Crystal  Functional  Remark  Activation barrier from the separately adsorbed reactants [eV]
reaction Mo(C6H6)(CO)3* + O* → Mo(cyclo[CCHCHCHCHCH])(CO)3* + OH* on Mo(110)  optB88-vdW//rev-vdW-DF2  the same calculation in rev-vdW-DF2 missed its lab check  2.55
reaction CH3C(C)CHC(CH2)CH3* + O* → CH3C(C)CHC(CH)CH3* + OH* on the Ru(0001) surface  RPBE//rev-vdW-DF2  -  1.53